Relaxed structures from a DFT study of an adlayer of atomic I on Al-terminated D023-ZrAl3(110)

They can include metastable forms and reference structures, such as a clean host or a free molecule. Learned potentials proposed many of the starting structures, and made any amorphous part.

A slab (Al66I8Zr18), relaxed in rev-vdW-DF2 with the first 48 atoms held:
92
Lattice="12.1265 0 0 -0.2084 12.1247 0 0 0 25" pbc="T T F"
Al 6.063 0 6
Al 0.993 1.01 6
Al 8.05 2.021 6
Al 2.979 3.031 6
Al 10.036 4.042 6
Al 4.966 5.052 6
Al -0.104 6.062 6
Al 6.952 7.073 6
Al 1.882 8.083 6
Al 8.938 9.094 6
Al 3.869 10.104 6
Al 10.925 11.114 6
Al 3.529 0.505 7.417
Zr 10.662 1.439 7.417
Zr 5.437 2.602 7.417
Al 0.444 3.537 7.417
Al 7.502 4.546 7.417
Zr 2.508 5.481 7.417
Zr 9.41 6.644 7.417
Al 4.416 7.579 7.417
Al 11.474 8.588 7.417
Zr 6.481 9.523 7.417
Zr 1.256 10.685 7.417
Al 8.389 11.62 7.417
Al 6.063 0 8.834
Al 0.993 1.01 8.834
Al 8.05 2.021 8.834
Al 2.979 3.031 8.834
Al 10.036 4.042 8.834
Al 4.966 5.052 8.834
Al -0.104 6.062 8.834
Al 6.952 7.073 8.834
Al 1.882 8.083 8.834
Al 8.938 9.094 8.834
Al 3.869 10.104 8.834
Al 10.925 11.114 8.834
Zr 3.451 0.581 10.25
Al 10.584 1.516 10.25
Al 5.515 2.525 10.25
Zr 0.522 3.46 10.25
Zr 7.423 4.623 10.25
Al 2.43 5.558 10.25
Al 9.488 6.567 10.25
Zr 4.495 7.502 10.25
Zr 11.396 8.665 10.25
Al 6.403 9.599 10.25
Al 1.334 10.608 10.25
Zr 8.467 11.543 10.25
Al 6.07 0.011 11.56
Al 8.039 2.014 11.56
Al 10.037 4.064 11.648
Al 12.019 6.091 11.552
Al 1.853 8.086 11.553
Al 3.846 10.103 11.648
Al 1.019 1.01 11.698
Al 2.972 3.018 11.708
Al 4.978 5.059 11.708
Al 6.952 7.046 11.698
Al 8.956 9.083 11.719
Al 10.935 11.096 11.721
Zr 10.675 1.447 13.009
Zr 6.473 9.509 13.01
Zr 5.464 2.576 13.105
Zr 2.483 5.506 13.081
Zr 9.4 6.663 13.143
Zr 1.236 10.694 13.143
Al 11.438 8.623 13.207
Al 8.296 11.712 13.23
Al 0.487 3.493 13.289
Al 4.461 7.536 13.289
Al 3.42 0.566 13.387
Al 7.439 4.654 13.388
Al 8.184 2.13 14.213
Al 11.93 5.998 14.181
Al 1.945 8.176 14.182
Al 5.748 11.988 14.213
Al 3.012 3.068 14.519
Al 10.075 4.01 14.477
Al 4.93 5.02 14.52
Al 3.898 10.067 14.477
Al 0.841 1.1 14.589
Al 6.86 7.221 14.589
Al 8.828 9.321 14.552
Al 10.694 11.223 14.554
I 6.382 1.672 16.234
I 1.603 6.37 16.22
I 9.51 7.428 16.307
I 0.47 10.567 16.308
I 2.047 2.187 16.866
I 5.79 5.999 16.867
I 10.121 3.708 17.08
I 4.199 10.027 17.08

A slab (Al66I8Zr18), relaxed in rev-vdW-DF2 with the first 48 atoms held:
92
Lattice="12.1265 0 0 -0.2084 12.1247 0 0 0 25" pbc="T T F"
Al 6.063 0 6
Al 0.993 1.01 6
Al 8.05 2.021 6
Al 2.979 3.031 6
Al 10.036 4.042 6
Al 4.966 5.052 6
Al -0.104 6.062 6
Al 6.952 7.073 6
Al 1.882 8.083 6
Al 8.938 9.094 6
Al 3.869 10.104 6
Al 10.925 11.114 6
Al 3.529 0.505 7.417
Zr 10.662 1.439 7.417
Zr 5.437 2.602 7.417
Al 0.444 3.537 7.417
Al 7.502 4.546 7.417
Zr 2.508 5.481 7.417
Zr 9.41 6.644 7.417
Al 4.416 7.579 7.417
Al 11.474 8.588 7.417
Zr 6.481 9.523 7.417
Zr 1.256 10.685 7.417
Al 8.389 11.62 7.417
Al 6.063 0 8.834
Al 0.993 1.01 8.834
Al 8.05 2.021 8.834
Al 2.979 3.031 8.834
Al 10.036 4.042 8.834
Al 4.966 5.052 8.834
Al -0.104 6.062 8.834
Al 6.952 7.073 8.834
Al 1.882 8.083 8.834
Al 8.938 9.094 8.834
Al 3.869 10.104 8.834
Al 10.925 11.114 8.834
Zr 3.451 0.581 10.25
Al 10.584 1.516 10.25
Al 5.515 2.525 10.25
Zr 0.522 3.46 10.25
Zr 7.423 4.623 10.25
Al 2.43 5.558 10.25
Al 9.488 6.567 10.25
Zr 4.495 7.502 10.25
Zr 11.396 8.665 10.25
Al 6.403 9.599 10.25
Al 1.334 10.608 10.25
Zr 8.467 11.543 10.25
Al 12.021 6.08 11.543
Al 6.088 0.01 11.569
Al 8.039 2.006 11.557
Al 10.031 4.053 11.643
Al 1.846 8.075 11.572
Al 1.017 1.025 11.689
Al 2.98 3.025 11.701
Al 4.976 5.062 11.712
Al 6.96 7.055 11.71
Al 8.961 9.092 11.735
Al 3.86 10.102 11.655
Al 10.917 11.11 11.678
Zr 10.67 1.441 12.98
Zr 6.49 9.513 13.04
Zr 1.24 10.697 13.023
Zr 5.455 2.576 13.103
Zr 2.479 5.498 13.086
Zr 9.407 6.658 13.154
Al 8.41 11.648 13.226
Al 3.434 0.55 13.348
Al 0.518 3.428 13.328
Al 4.437 7.557 13.299
Al 11.398 8.696 13.338
Al 7.437 4.637 13.38
Al 8.194 2.105 14.19
Al 11.927 5.973 14.152
Al 1.919 8.223 14.204
Al 5.758 11.972 14.204
Al 10.089 3.981 14.444
Al 2.996 3.032 14.53
Al 4.918 5.013 14.524
Al 3.843 10.104 14.496
Al 0.959 0.976 14.554
Al 6.834 7.208 14.607
Al 10.939 11.201 14.554
Al 8.722 9.335 14.736
I 6.387 1.647 16.201
I 1.553 6.382 16.206
I 9.377 7.165 16.251
I 2.058 2.05 16.872
I 5.673 6.013 16.89
I 9.741 10.95 16.934
I 10.152 3.56 17.036
I 3.847 10.105 17.101

A slab (Al66I8Zr18), relaxed in rev-vdW-DF2 with the first 48 atoms held:
92
Lattice="12.1265 0 0 -0.2084 12.1247 0 0 0 25" pbc="T T F"
Al 6.063 0 6
Al 0.993 1.01 6
Al 8.05 2.021 6
Al 2.979 3.031 6
Al 10.036 4.042 6
Al 4.966 5.052 6
Al -0.104 6.062 6
Al 6.952 7.073 6
Al 1.882 8.083 6
Al 8.938 9.094 6
Al 3.869 10.104 6
Al 10.925 11.114 6
Al 3.529 0.505 7.417
Zr 10.662 1.439 7.417
Zr 5.437 2.602 7.417
Al 0.444 3.537 7.417
Al 7.502 4.546 7.417
Zr 2.508 5.481 7.417
Zr 9.41 6.644 7.417
Al 4.416 7.579 7.417
Al 11.474 8.588 7.417
Zr 6.481 9.523 7.417
Zr 1.256 10.685 7.417
Al 8.389 11.62 7.417
Al 6.063 0 8.834
Al 0.993 1.01 8.834
Al 8.05 2.021 8.834
Al 2.979 3.031 8.834
Al 10.036 4.042 8.834
Al 4.966 5.052 8.834
Al -0.104 6.062 8.834
Al 6.952 7.073 8.834
Al 1.882 8.083 8.834
Al 8.938 9.094 8.834
Al 3.869 10.104 8.834
Al 10.925 11.114 8.834
Zr 3.451 0.581 10.25
Al 10.584 1.516 10.25
Al 5.515 2.525 10.25
Zr 0.522 3.46 10.25
Zr 7.423 4.623 10.25
Al 2.43 5.558 10.25
Al 9.488 6.567 10.25
Zr 4.495 7.502 10.25
Zr 11.396 8.665 10.25
Al 6.403 9.599 10.25
Al 1.334 10.608 10.25
Zr 8.467 11.543 10.25
Al 6.077 0.014 11.564
Al 8.035 1.996 11.574
Al -0.102 6.095 11.583
Al 1.872 8.096 11.566
Al 3.861 10.122 11.641
Al 1.014 0.996 11.722
Al 2.977 3.014 11.707
Al 10.023 4.046 11.653
Al 4.983 5.048 11.699
Al 6.943 7.051 11.689
Al 8.942 9.101 11.683
Al 10.928 11.093 11.739
Zr 10.674 1.441 13.035
Zr 2.502 5.498 12.978
Zr 9.406 6.657 13.023
Zr 6.474 9.51 12.984
Zr 5.461 2.588 13.107
Zr 1.243 10.672 13.16
Al 8.349 11.611 13.221
Al 0.462 3.556 13.303
Al 4.492 7.508 13.332
Al 11.368 8.655 13.342
Al 3.424 0.585 13.387
Al 7.442 4.651 13.357
Al 8.218 2.151 14.21
Al 5.739 11.959 14.197
Al 11.982 6.069 14.29
Al 1.901 8.067 14.254
Al 3.891 10.02 14.437
Al 2.988 3.144 14.532
Al 10.057 4.108 14.494
Al 4.902 5.064 14.54
Al 8.854 9.064 14.549
Al 0.837 1.161 14.646
Al 6.978 7.108 14.56
Al 10.677 11.348 14.726
I 6.399 1.675 16.173
I 0.796 10.87 16.232
I 1.04 6.918 16.627
I 2.002 2.438 16.907
I 5.935 6.002 16.868
I 9.168 10.276 16.919
I 4.386 10.03 17.02
I 9.944 4.011 17.094

A slab (Al66I9Zr18), relaxed in rev-vdW-DF2 with the first 48 atoms held:
93
Lattice="12.1265 0 0 -0.2084 12.1247 0 0 0 25" pbc="T T F"
Al 6.063 0 6
Al 0.993 1.01 6
Al 8.05 2.021 6
Al 2.979 3.031 6
Al 10.036 4.042 6
Al 4.966 5.052 6
Al -0.104 6.062 6
Al 6.952 7.073 6
Al 1.882 8.083 6
Al 8.938 9.094 6
Al 3.869 10.104 6
Al 10.925 11.114 6
Al 3.529 0.505 7.417
Zr 10.662 1.439 7.417
Zr 5.437 2.602 7.417
Al 0.444 3.537 7.417
Al 7.502 4.546 7.417
Zr 2.508 5.481 7.417
Zr 9.41 6.644 7.417
Al 4.416 7.579 7.417
Al 11.474 8.588 7.417
Zr 6.481 9.523 7.417
Zr 1.256 10.685 7.417
Al 8.389 11.62 7.417
Al 6.063 0 8.834
Al 0.993 1.01 8.834
Al 8.05 2.021 8.834
Al 2.979 3.031 8.834
Al 10.036 4.042 8.834
Al 4.966 5.052 8.834
Al -0.104 6.062 8.834
Al 6.952 7.073 8.834
Al 1.882 8.083 8.834
Al 8.938 9.094 8.834
Al 3.869 10.104 8.834
Al 10.925 11.114 8.834
Zr 3.451 0.581 10.25
Al 10.584 1.516 10.25
Al 5.515 2.525 10.25
Zr 0.522 3.46 10.25
Zr 7.423 4.623 10.25
Al 2.43 5.558 10.25
Al 9.488 6.567 10.25
Zr 4.495 7.502 10.25
Zr 11.396 8.665 10.25
Al 6.403 9.599 10.25
Al 1.334 10.608 10.25
Zr 8.467 11.543 10.25
Al 6.084 0.02 11.567
Al 8.03 1.999 11.567
Al 10.007 4.058 11.649
Al 12.005 6.06 11.558
Al 1.884 8.1 11.558
Al 3.851 10.133 11.649
Al 1.002 0.987 11.696
Al 2.972 3.007 11.701
Al 4.99 5.06 11.701
Al 6.975 7.064 11.696
Al 8.966 9.095 11.769
Al 10.924 11.087 11.769
Zr 10.66 1.45 13.024
Zr 2.501 5.488 12.974
Zr 6.471 9.525 13.024
Zr 5.456 2.584 13.102
Zr 9.426 6.653 13.144
Al 11.612 8.452 13.114
Zr 1.247 10.668 13.144
Al 8.405 11.605 13.175
Al 0.5 3.512 13.272
Al 4.442 7.523 13.271
Al 3.413 0.564 13.374
Al 7.439 4.661 13.375
Al 8.206 2.16 14.192
Al 5.718 11.967 14.193
Al -0.083 5.984 14.264
Al 1.962 8.063 14.266
Al 2.979 3.12 14.515
Al 10.097 4.052 14.475
Al 4.876 5.052 14.515
Al 3.86 10.043 14.476
Al 0.888 1.111 14.556
Al 6.848 7.177 14.556
Al 8.066 9.651 15.204
Al 10.353 11.977 15.202
I 6.31 1.747 16.117
I 9.493 7.574 16.135
I 0.32 10.576 16.132
I 1.242 6.721 16.581
I 2.042 2.149 16.858
I 5.822 6.013 16.859
I 10.026 3.769 17.088
I 4.141 10.12 17.089
I 8.745 11.278 17.326

A slab (Al66I9Zr18), relaxed in rev-vdW-DF2 with the first 48 atoms held:
93
Lattice="12.1265 0 0 -0.2084 12.1247 0 0 0 25" pbc="T T F"
Al 6.063 0 6
Al 0.993 1.01 6
Al 8.05 2.021 6
Al 2.979 3.031 6
Al 10.036 4.042 6
Al 4.966 5.052 6
Al -0.104 6.062 6
Al 6.952 7.073 6
Al 1.882 8.083 6
Al 8.938 9.094 6
Al 3.869 10.104 6
Al 10.925 11.114 6
Al 3.529 0.505 7.417
Zr 10.662 1.439 7.417
Zr 5.437 2.602 7.417
Al 0.444 3.537 7.417
Al 7.502 4.546 7.417
Zr 2.508 5.481 7.417
Zr 9.41 6.644 7.417
Al 4.416 7.579 7.417
Al 11.474 8.588 7.417
Zr 6.481 9.523 7.417
Zr 1.256 10.685 7.417
Al 8.389 11.62 7.417
Al 6.063 0 8.834
Al 0.993 1.01 8.834
Al 8.05 2.021 8.834
Al 2.979 3.031 8.834
Al 10.036 4.042 8.834
Al 4.966 5.052 8.834
Al -0.104 6.062 8.834
Al 6.952 7.073 8.834
Al 1.882 8.083 8.834
Al 8.938 9.094 8.834
Al 3.869 10.104 8.834
Al 10.925 11.114 8.834
Zr 3.451 0.581 10.25
Al 10.584 1.516 10.25
Al 5.515 2.525 10.25
Zr 0.522 3.46 10.25
Zr 7.423 4.623 10.25
Al 2.43 5.558 10.25
Al 9.488 6.567 10.25
Zr 4.495 7.502 10.25
Zr 11.396 8.665 10.25
Al 6.403 9.599 10.25
Al 1.334 10.608 10.25
Zr 8.467 11.543 10.25
Al 6.084 0.019 11.566
Al 8.03 2 11.566
Al 10.007 4.059 11.649
Al 12.005 6.059 11.558
Al 1.886 8.101 11.558
Al 3.85 10.133 11.649
Al 1.003 0.987 11.697
Al 2.973 3.007 11.701
Al 4.99 5.059 11.701
Al 6.976 7.063 11.697
Al 8.966 9.095 11.77
Al 10.924 11.087 11.77
Zr 10.66 1.45 13.024
Zr 2.502 5.488 12.972
Zr 6.471 9.525 13.024
Zr 5.456 2.583 13.102
Zr 9.427 6.652 13.144
Al 11.613 8.451 13.115
Zr 1.248 10.668 13.144
Al 8.401 11.609 13.175
Al 0.499 3.513 13.27
Al 4.441 7.524 13.27
Al 3.413 0.564 13.375
Al 7.44 4.661 13.375
Al 8.204 2.158 14.192
Al 5.72 11.968 14.192
Al -0.081 5.984 14.267
Al 1.961 8.062 14.267
Al 2.978 3.12 14.514
Al 10.098 4.051 14.476
Al 4.877 5.052 14.514
Al 3.861 10.042 14.476
Al 0.888 1.112 14.556
Al 6.849 7.176 14.556
Al 8.078 9.645 15.197
Al 10.36 11.965 15.196
I 6.305 1.749 16.12
I 9.499 7.573 16.134
I 0.329 10.581 16.135
I 1.239 6.729 16.584
I 2.035 2.157 16.858
I 5.823 6.011 16.858
I 10.024 3.774 17.09
I 4.136 10.121 17.09
I 8.741 11.276 17.318

A slab (Al66I9Zr18), relaxed in rev-vdW-DF2 with the first 48 atoms held:
93
Lattice="12.1265 0 0 -0.2084 12.1247 0 0 0 25" pbc="T T F"
Al 6.063 0 6
Al 0.993 1.01 6
Al 8.05 2.021 6
Al 2.979 3.031 6
Al 10.036 4.042 6
Al 4.966 5.052 6
Al -0.104 6.062 6
Al 6.952 7.073 6
Al 1.882 8.083 6
Al 8.938 9.094 6
Al 3.869 10.104 6
Al 10.925 11.114 6
Al 3.529 0.505 7.417
Zr 10.662 1.439 7.417
Zr 5.437 2.602 7.417
Al 0.444 3.537 7.417
Al 7.502 4.546 7.417
Zr 2.508 5.481 7.417
Zr 9.41 6.644 7.417
Al 4.416 7.579 7.417
Al 11.474 8.588 7.417
Zr 6.481 9.523 7.417
Zr 1.256 10.685 7.417
Al 8.389 11.62 7.417
Al 6.063 0 8.834
Al 0.993 1.01 8.834
Al 8.05 2.021 8.834
Al 2.979 3.031 8.834
Al 10.036 4.042 8.834
Al 4.966 5.052 8.834
Al -0.104 6.062 8.834
Al 6.952 7.073 8.834
Al 1.882 8.083 8.834
Al 8.938 9.094 8.834
Al 3.869 10.104 8.834
Al 10.925 11.114 8.834
Zr 3.451 0.581 10.25
Al 10.584 1.516 10.25
Al 5.515 2.525 10.25
Zr 0.522 3.46 10.25
Zr 7.423 4.623 10.25
Al 2.43 5.558 10.25
Al 9.488 6.567 10.25
Zr 4.495 7.502 10.25
Zr 11.396 8.665 10.25
Al 6.403 9.599 10.25
Al 1.334 10.608 10.25
Zr 8.467 11.543 10.25
Al 6.089 0.004 11.547
Al -0.101 6.088 11.548
Al 8.04 1.997 11.566
Al 10.027 4.04 11.641
Al 1.858 8.073 11.566
Al 3.867 10.095 11.641
Al 1.01 1.027 11.678
Al 2.974 3.025 11.697
Al 4.983 5.069 11.72
Al 6.95 7.07 11.678
Al 8.933 9.087 11.731
Al 10.915 11.104 11.692
Zr 10.681 1.425 12.987
Zr 1.242 10.704 12.987
Zr 5.451 2.568 13.085
Zr 2.474 5.494 13.085
Zr 9.381 6.65 13.165
Zr 6.488 9.494 13.165
Al 3.413 0.569 13.325
Al 0.51 3.422 13.325
Al 11.472 8.643 13.271
Al 8.444 11.619 13.271
Al 7.46 4.572 13.353
Al 4.443 7.538 13.353
Al 8.185 2.056 14.206
Al 11.922 5.935 14.168
Al 1.915 8.219 14.206
Al 5.729 12.022 14.168
Al 3.766 10.151 14.45
Al 0.951 0.967 14.544
Al 2.987 3.039 14.522
Al 10.084 3.94 14.45
Al 4.899 4.984 14.52
Al 6.876 6.995 14.537
Al 9.071 9.229 14.589
Al 10.952 11.142 14.666
I 6.327 1.689 16.2
I 1.58 6.355 16.2
I 9.665 7.167 16.267
I 6.999 9.786 16.267
I 2.037 2.072 16.846
I 5.817 5.917 16.875
I 10.126 3.531 17.033
I 3.356 10.185 17.033
I 10.901 11.09 17.259

A slab (Al66I10Zr18), relaxed in rev-vdW-DF2 with the first 48 atoms held:
94
Lattice="12.1265 0 0 -0.2084 12.1247 0 0 0 25" pbc="T T F"
Al 6.063 0 6
Al 0.993 1.01 6
Al 8.05 2.021 6
Al 2.979 3.031 6
Al 10.036 4.042 6
Al 4.966 5.052 6
Al -0.104 6.062 6
Al 6.952 7.073 6
Al 1.882 8.083 6
Al 8.938 9.094 6
Al 3.869 10.104 6
Al 10.925 11.114 6
Al 3.529 0.505 7.417
Zr 10.662 1.439 7.417
Zr 5.437 2.602 7.417
Al 0.444 3.537 7.417
Al 7.502 4.546 7.417
Zr 2.508 5.481 7.417
Zr 9.41 6.644 7.417
Al 4.416 7.579 7.417
Al 11.474 8.588 7.417
Zr 6.481 9.523 7.417
Zr 1.256 10.685 7.417
Al 8.389 11.62 7.417
Al 6.063 0 8.834
Al 0.993 1.01 8.834
Al 8.05 2.021 8.834
Al 2.979 3.031 8.834
Al 10.036 4.042 8.834
Al 4.966 5.052 8.834
Al -0.104 6.062 8.834
Al 6.952 7.073 8.834
Al 1.882 8.083 8.834
Al 8.938 9.094 8.834
Al 3.869 10.104 8.834
Al 10.925 11.114 8.834
Zr 3.451 0.581 10.25
Al 10.584 1.516 10.25
Al 5.515 2.525 10.25
Zr 0.522 3.46 10.25
Zr 7.423 4.623 10.25
Al 2.43 5.558 10.25
Al 9.488 6.567 10.25
Zr 4.495 7.502 10.25
Zr 11.396 8.665 10.25
Al 6.403 9.599 10.25
Al 1.334 10.608 10.25
Zr 8.467 11.543 10.25
Al 8.046 2.008 11.532
Al -0.103 6.061 11.535
Al 6.072 0.012 11.575
Al 10.036 4.052 11.647
Al 1.866 8.086 11.559
Al 3.848 10.11 11.64
Al 0.993 1.009 11.698
Al 2.976 3.014 11.71
Al 4.985 5.067 11.699
Al 6.966 7.067 11.713
Al 10.936 11.117 11.713
Al 8.965 9.112 11.78
Zr 6.451 9.537 13.002
Zr 10.681 1.431 13.131
Zr 5.483 2.591 13.088
Zr 2.51 5.498 13.078
Zr 9.432 6.653 13.095
Al 11.611 8.451 13.074
Zr 1.223 10.692 13.152
Al 8.333 11.671 13.184
Al 3.505 0.52 13.328
Al 0.536 3.457 13.323
Al 7.444 4.68 13.344
Al 4.476 7.542 13.284
Al 8.157 2.151 14.153
Al 11.952 5.931 14.17
Al 2.001 8.16 14.226
Al 5.79 11.99 14.229
Al 3.048 3.068 14.522
Al 10.013 4.086 14.469
Al 4.947 5.045 14.502
Al 3.932 10.056 14.468
Al 10.617 10.783 14.499
Al 1.113 1.061 14.579
Al 6.934 7.291 14.591
Al 8.138 9.814 15.269
I 9.489 7.552 16.037
I 10.906 0.943 16.12
I 6.364 1.767 16.157
I 1.611 6.253 16.217
I 0.527 10.078 16.201
I 5.837 6.039 16.83
I 2.418 2.114 16.937
I 9.85 4.155 17.123
I 4.099 9.989 17.07
I 8.036 10.748 17.68

A slab (Al66I10Zr18), relaxed in rev-vdW-DF2 with the first 48 atoms held:
94
Lattice="12.1265 0 0 -0.2084 12.1247 0 0 0 25" pbc="T T F"
Al 6.063 0 6
Al 0.993 1.01 6
Al 8.05 2.021 6
Al 2.979 3.031 6
Al 10.036 4.042 6
Al 4.966 5.052 6
Al -0.104 6.062 6
Al 6.952 7.073 6
Al 1.882 8.083 6
Al 8.938 9.094 6
Al 3.869 10.104 6
Al 10.925 11.114 6
Al 3.529 0.505 7.417
Zr 10.662 1.439 7.417
Zr 5.437 2.602 7.417
Al 0.444 3.537 7.417
Al 7.502 4.546 7.417
Zr 2.508 5.481 7.417
Zr 9.41 6.644 7.417
Al 4.416 7.579 7.417
Al 11.474 8.588 7.417
Zr 6.481 9.523 7.417
Zr 1.256 10.685 7.417
Al 8.389 11.62 7.417
Al 6.063 0 8.834
Al 0.993 1.01 8.834
Al 8.05 2.021 8.834
Al 2.979 3.031 8.834
Al 10.036 4.042 8.834
Al 4.966 5.052 8.834
Al -0.104 6.062 8.834
Al 6.952 7.073 8.834
Al 1.882 8.083 8.834
Al 8.938 9.094 8.834
Al 3.869 10.104 8.834
Al 10.925 11.114 8.834
Zr 3.451 0.581 10.25
Al 10.584 1.516 10.25
Al 5.515 2.525 10.25
Zr 0.522 3.46 10.25
Zr 7.423 4.623 10.25
Al 2.43 5.558 10.25
Al 9.488 6.567 10.25
Zr 4.495 7.502 10.25
Zr 11.396 8.665 10.25
Al 6.403 9.599 10.25
Al 1.334 10.608 10.25
Zr 8.467 11.543 10.25
Al 6.064 0 11.644
Al 8.052 2.04 11.55
Al 10.017 4.04 11.551
Al -0.104 6.062 11.644
Al 1.901 8.085 11.55
Al 3.867 10.085 11.55
Al 1.007 1.025 11.705
Al 2.975 3.027 11.665
Al 4.963 5.05 11.706
Al 6.954 7.075 11.707
Al 8.943 9.098 11.665
Al 10.911 11.1 11.705
Zr 10.639 1.462 13.079
Zr 5.408 2.61 13.131
Al 7.571 4.478 13.12
Zr 2.516 5.452 13.129
Zr 9.401 6.673 13.13
Al 4.347 7.647 13.118
Zr 6.51 9.514 13.129
Zr 1.278 10.663 13.08
Al 3.473 0.564 13.345
Al 0.504 3.483 13.344
Al 11.414 8.642 13.344
Al 8.445 11.56 13.343
Al 7.963 1.925 14.196
Al 10.13 4.13 14.196
Al 1.788 7.996 14.196
Al 3.954 10.199 14.196
Al 6.064 0 14.489
Al 0.952 0.97 14.509
Al 2.91 2.963 14.517
Al 5.08 5.17 14.481
Al -0.105 6.064 14.489
Al 6.837 6.957 14.483
Al 9.006 9.164 14.516
Al 10.965 11.156 14.509
I 9.807 2.278 16.221
I 5.819 3.302 16.227
I 3.203 5.888 16.225
I 8.711 6.24 16.23
I 6.084 8.817 16.228
I 2.105 9.851 16.22
I 1.903 1.932 16.874
I 10.02 10.186 16.873
I 6.087 -0.001 17.167
I 12.02 6.061 17.167

A slab (Al66I10Zr18), relaxed in rev-vdW-DF2 with the first 48 atoms held:
94
Lattice="12.1265 0 0 -0.2084 12.1247 0 0 0 25" pbc="T T F"
Al 6.063 0 6
Al 0.993 1.01 6
Al 8.05 2.021 6
Al 2.979 3.031 6
Al 10.036 4.042 6
Al 4.966 5.052 6
Al -0.104 6.062 6
Al 6.952 7.073 6
Al 1.882 8.083 6
Al 8.938 9.094 6
Al 3.869 10.104 6
Al 10.925 11.114 6
Al 3.529 0.505 7.417
Zr 10.662 1.439 7.417
Zr 5.437 2.602 7.417
Al 0.444 3.537 7.417
Al 7.502 4.546 7.417
Zr 2.508 5.481 7.417
Zr 9.41 6.644 7.417
Al 4.416 7.579 7.417
Al 11.474 8.588 7.417
Zr 6.481 9.523 7.417
Zr 1.256 10.685 7.417
Al 8.389 11.62 7.417
Al 6.063 0 8.834
Al 0.993 1.01 8.834
Al 8.05 2.021 8.834
Al 2.979 3.031 8.834
Al 10.036 4.042 8.834
Al 4.966 5.052 8.834
Al -0.104 6.062 8.834
Al 6.952 7.073 8.834
Al 1.882 8.083 8.834
Al 8.938 9.094 8.834
Al 3.869 10.104 8.834
Al 10.925 11.114 8.834
Zr 3.451 0.581 10.25
Al 10.584 1.516 10.25
Al 5.515 2.525 10.25
Zr 0.522 3.46 10.25
Zr 7.423 4.623 10.25
Al 2.43 5.558 10.25
Al 9.488 6.567 10.25
Zr 4.495 7.502 10.25
Zr 11.396 8.665 10.25
Al 6.403 9.599 10.25
Al 1.334 10.608 10.25
Zr 8.467 11.543 10.25
Al 8.046 2.008 11.533
Al -0.103 6.06 11.537
Al 6.073 0.012 11.574
Al 10.036 4.052 11.646
Al 1.866 8.087 11.56
Al 3.848 10.11 11.64
Al 0.994 1.01 11.699
Al 2.976 3.014 11.71
Al 4.985 5.068 11.698
Al 6.966 7.067 11.714
Al 10.937 11.117 11.713
Al 8.965 9.112 11.779
Zr 6.452 9.537 13.002
Zr 10.682 1.431 13.132
Zr 5.483 2.591 13.088
Zr 2.51 5.498 13.079
Zr 9.432 6.653 13.095
Al 11.611 8.451 13.074
Zr 1.223 10.692 13.151
Al 8.335 11.67 13.184
Al 3.505 0.521 13.327
Al 0.537 3.458 13.323
Al 7.446 4.679 13.343
Al 4.476 7.543 13.284
Al 8.158 2.149 14.154
Al 11.952 5.931 14.171
Al 2.001 8.162 14.227
Al 5.791 11.991 14.227
Al 3.048 3.067 14.521
Al 10.01 4.087 14.47
Al 4.947 5.044 14.502
Al 3.932 10.057 14.467
Al 10.62 10.783 14.498
Al 1.115 1.06 14.579
Al 6.933 7.29 14.591
Al 8.141 9.816 15.268
I 9.483 7.55 16.039
I 10.916 0.947 16.121
I 6.362 1.769 16.155
I 1.615 6.247 16.218
I 0.524 10.071 16.203
I 5.835 6.039 16.829
I 2.425 2.115 16.938
I 9.835 4.155 17.123
I 4.1 9.991 17.069
I 8.041 10.757 17.677

A slab (Al66I10Zr18), relaxed in rev-vdW-DF2 with the first 48 atoms held:
94
Lattice="12.1265 0 0 -0.2084 12.1247 0 0 0 25" pbc="T T F"
Al 6.063 0 6
Al 0.993 1.01 6
Al 8.05 2.021 6
Al 2.979 3.031 6
Al 10.036 4.042 6
Al 4.966 5.052 6
Al -0.104 6.062 6
Al 6.952 7.073 6
Al 1.882 8.083 6
Al 8.938 9.094 6
Al 3.869 10.104 6
Al 10.925 11.114 6
Al 3.529 0.505 7.417
Zr 10.662 1.439 7.417
Zr 5.437 2.602 7.417
Al 0.444 3.537 7.417
Al 7.502 4.546 7.417
Zr 2.508 5.481 7.417
Zr 9.41 6.644 7.417
Al 4.416 7.579 7.417
Al 11.474 8.588 7.417
Zr 6.481 9.523 7.417
Zr 1.256 10.685 7.417
Al 8.389 11.62 7.417
Al 6.063 0 8.834
Al 0.993 1.01 8.834
Al 8.05 2.021 8.834
Al 2.979 3.031 8.834
Al 10.036 4.042 8.834
Al 4.966 5.052 8.834
Al -0.104 6.062 8.834
Al 6.952 7.073 8.834
Al 1.882 8.083 8.834
Al 8.938 9.094 8.834
Al 3.869 10.104 8.834
Al 10.925 11.114 8.834
Zr 3.451 0.581 10.25
Al 10.584 1.516 10.25
Al 5.515 2.525 10.25
Zr 0.522 3.46 10.25
Zr 7.423 4.623 10.25
Al 2.43 5.558 10.25
Al 9.488 6.567 10.25
Zr 4.495 7.502 10.25
Zr 11.396 8.665 10.25
Al 6.403 9.599 10.25
Al 1.334 10.608 10.25
Zr 8.467 11.543 10.25
Al 8.046 2.009 11.537
Al 10.011 4.038 11.548
Al 1.922 8.102 11.562
Al 3.854 10.082 11.57
Al 6.045 0.012 11.654
Al 1.007 1.017 11.698
Al 2.994 3.021 11.702
Al 12.006 6.077 11.65
Al 6.942 7.056 11.745
Al 8.938 9.079 11.692
Al 10.916 11.1 11.733
Al 4.997 5.056 11.765
Zr 2.515 5.498 13.018
Zr 6.482 9.509 13.022
Zr 10.654 1.446 13.066
Zr 5.441 2.612 13.129
Al 7.622 4.399 13.1
Zr 9.39 6.649 13.094
Zr 1.273 10.666 13.101
Al 0.516 3.477 13.239
Al 4.503 7.522 13.199
Al 3.477 0.597 13.342
Al 8.467 11.543 13.375
Al 11.344 8.658 13.478
Al 7.969 1.894 14.172
Al 10.233 4.125 14.156
Al 1.756 7.931 14.162
Al 4.047 10.207 14.178
Al 0.954 0.972 14.506
Al -0.093 6.047 14.486
Al 5.886 12.111 14.48
Al 2.88 3.149 14.559
Al 8.89 9.209 14.615
Al 10.928 11.137 14.711
Al 3.982 5.635 15.263
Al 6.411 8.214 15.483
I 8.024 5.966 15.7
I 5.367 3.46 16.108
I 2.2 9.805 16.064
I 9.728 2.41 16.197
I 1.766 2.06 16.817
I -0.013 6.152 17.096
I 5.49 12.017 17.083
I 8.202 9.206 17.298
I 11.172 11.22 17.334
I 4.637 7.153 17.391
